Task: estimate the r²SCAN result for Mn2CuGa (P4/mmm).
Answer: shear modulus of elasticity 60 GPa and Young's modulus 151 GPa

Q: What does r²SCAN give for LiF (P63/mmc, no. 194)?
A: The shear modulus of elasticity is 53 GPa and the Young's modulus is 129 GPa.
Experimentally, LiF (Fm-3m) has a Young's modulus of 110 GPa. Experimentally, LiF (NaCl structure, Fm-3m) has a shear modulus of 48.82 GPa (polycrystal, 298 K, Voigt-Reuss-Hill average of single-crystal constants, from single-crystal elastic constants).

Q: What does r²SCAN give for TcTe2O6 (P4bm)?
A: The shear modulus of elasticity is 43 GPa and the Young's modulus is 106 GPa.

Q: What does r²SCAN give for Tc4Ta5Sr4K5O27 (P4/mmm, no. 123)?
A: The shear modulus of elasticity is 112 GPa and the Young's modulus is 280 GPa.

Q: What does r²SCAN give for NiTlCs2Br3Cl3 (I4/mmm, no. 139)?
A: The shear modulus of elasticity is 12 GPa and the Young's modulus is 31 GPa.

Task: estimate the r²SCAN+rVV10 result for K2SiF6 (Fm-3m, no. 225).
Answer: shear modulus of elasticity 13 GPa and Young's modulus 35 GPa

Q: What does r²SCAN give for Nb8Ge (Fmmm, no. 69)?
A: The shear modulus of elasticity is 47 GPa and the Young's modulus is 128 GPa.

Task: estimate the r²SCAN result for GeNbO4 (I41md, no. 109).
Answer: shear modulus of elasticity 116 GPa and Young's modulus 300 GPa

Q: What does r²SCAN+rVV10 give for LiI (Fm-3m, no. 225)?
A: The shear modulus of elasticity is 15 GPa and the Young's modulus is 37 GPa.
When it is measured, the shear modulus is 10.89 GPa (NaCl structure, polycrystal, 298 K, Voigt-Reuss-Hill average of single-crystal constants, from single-crystal elastic constants) and the Young's modulus is 27.45 GPa (NaCl structure, polycrystal, 298 K, Voigt-Reuss-Hill average of single-crystal constants, from single-crystal elastic constants).

Q: What does r²SCAN give for Ga4Mg4AgK2NOF24 (Pm, no. 6)?
A: The shear modulus of elasticity is 34 GPa and the Young's modulus is 82 GPa.

Task: estimate the r²SCAN result for OsMo6Si (Pm-3, no. 200).
Answer: shear modulus of elasticity 119 GPa and Young's modulus 313 GPa

Q: What does r²SCAN give for Zr2FePt (Pmma)?
A: The shear modulus of elasticity is 41 GPa and the Young's modulus is 112 GPa.